VPO5 (P3m1), spin-restricted; r2SCAN; mass per unit volume: 2.64 g/cm^3; cohesive energy E_c: 5.29 eV atom⁻¹
GaCuCl4 (I-4); r2SCAN; formation energy: -1.10 eV atom⁻¹
Al2CoMn (P4_2/mmc); r2SCAN; K_0: 110 GPa
AgGeIO6 (P312); r²SCAN+rVV10; formation energy: -0.79 eV atom⁻¹
(100)-oriented Al2PbO4 surface (Ama2); r2SCAN; surface formation energy: 1.06 J/m^2
Pb7C2 (P2_1/m); r2SCAN; net magnetic moment μ: 0.00 Bohr magnetons per atom
CuSc2O6Te (P2_1/c); r²SCAN+rVV10; cell volume per atom: 12.3 A^3/atom
Co5Mo6Si7 (Cmcm); r2SCAN; cell volume per atom: 12.1 A^3/atom
(100)-oriented Nb4RuLaBa2O15 surface (P4/mbm); r2SCAN; surface formation energy: 1.05 J/m^2
K2SiB6As (R-3m); r2SCAN; K_0: 57 GPa
(011)-oriented Ga2Ta2Zr3Si surface (Cmcm); r2SCAN; surface formation energy: 2.26 J/m^2
S (P2/c); r²SCAN+D4; formation energy: 0.04 eV atom⁻¹; vs expt.: S (monoclinic β, P21/c): formation enthalpy = 0.3 kJ/mol (relative to rhombic sulfur)
AlInAg2O4 (C2/c); r2SCAN; cell volume per atom: 12.7 A^3/atom
pyrite-type PtN2; r2SCAN; calculated band gap: 1.66 eV
CrMoB4 (R3m); r2SCAN; K_0: 304 GPa
(11-20)-oriented Ru3VHf2 surface (P-3m1); r2SCAN; surface formation energy: 2.42 J/m^2
(110)-oriented NiTaAs surface (Pnma), spin-restricted; r2SCAN; electron work function: 4.83 eV
TaNb3Mn8AlSn3 (Pm-3m); r2SCAN; rigidity modulus: 52 GPa; E: 136 GPa
Mg2Al2C2S (R-3m); derived from diffusion Monte Carlo on cohesion (with LDA's fixed nodes) and from the RPA on formation and cohesion (on r²SCAN's orbitals); RPA underestimation of the cohesive energy: 0.24 eV atom⁻¹
AlCdSrF7 (Cmce); r2SCAN; calculated band gap: 5.78 eV
Th2V3Tc (R-3m); r2SCAN; formation energy: 0.03 eV atom⁻¹
AgCuO2 (C2/m), double counting: following, bands: pbesol, kelvin: 600; PBEsol+DMFT at 600 K; DMFT magnetic-ion character of the band-edge states (lesser of the two edge values, 0 if there is no gap or a broad band defines it): 0.00 %
GeSe (P2_13); r2SCAN; rigidity modulus: 12 GPa; E: 29 GPa
CuSrAsF7 (P2_1/c); r2SCAN; cell volume per atom: 15.5 A^3/atom